formula, symmetry, method, remark, transverse wave speed cT in a polycrystalline solid [km s⁻¹], Debye temperature from elastic constants [K]
lutetium palladium platinum silicide (Lu4PdPt3Si4), C2, PET-MAD-S 1.6 (machine-learned potential), -, 1.796, 225.9
Hf2Zr2GaSi, C2, r2SCAN, -, 3.008, 368.8
nickel aluminum gallium arsenide (Ni10AlGaAs2), I4/mmm, MACE-MPA-0 (machine-learned potential), -, 2.824, 408.4
Ba4SnGeBi4, Cm, PET-OMat-S+D3(BJ) (machine-learned potential), -, 1.326, 132.0
Y3Sc3C2, C2, PET-OMAD-S (machine-learned potential), -, 2.913, 345.9
NaAgZnSnS4, I-4, r2SCAN, -, 1.913, 223.7
barium strontium magnesium arsenide (BaSrMgAs2), Cmc2_1, PBEsol, -, 2.365, 252.4
intermetallic Nb8NiPt3, I4mm, MACE-MPA-0 (machine-learned potential), -, 2.488, 324.4
strontium calcium ruthenium hydride (SrCaRuH6), F-43m, PBEsol, -, 3.041, 451.7
intermetallic Rh3NiGa2, P4/mmm, PBEsol, -, 2.691, 382.8
La2Ga2Te2SeS, Pm, r2SCAN, -, 2.203, 243.0
SrMg6AlIn, P4mm, r2SCAN, -, 2.830, 320.8
Cd3AlGa2As3Se3, Cm, r2SCAN, -, 2.333, 263.6
Sc6Ru4Ir, Imm2, MACE-MPA-0 (machine-learned potential), -, 2.601, 331.4
Cu2Ni2Zn4SiGe, P2/m, MACE-MPA-0 (machine-learned potential), -, 2.539, 349.6
Zr4Cu3AuAlGa3, R3m, MACE-MPA-0 (machine-learned potential), -, 2.416, 301.9
intermetallic Mn2Bi3, R-3c, PBEsol, -, 1.535, 177.0
intermetallic SrLa2Cu4Ag2, Amm2, PET-OMAD-S (machine-learned potential), doubtful: it relaxed to a cell whose proportions differ from the given one's by over 8%, 1.564, 189.0
Ta14MoW, Cmmm, SevenNet-l3i5 (machine-learned potential), -, 1.322, 170.6
Be2MgZnGe4N8, Pm, SevenNet-0 (machine-learned potential), -, 4.344, 654.0
yttrium niobium oxide (YNbO4), P2/c, PBEsol, -, 3.511, 510.9
Na2CdBr2Cl2, Cmmm, PET-OMAD-S (machine-learned potential), -, 1.543, 172.0
Ni6TiSi2Ge2, Amm2, MACE-MPA-0 (machine-learned potential), -, 2.932, 421.7
iron antimonide (Fe5Sb4), I4/m, PBEsol, -, 2.073, 268.7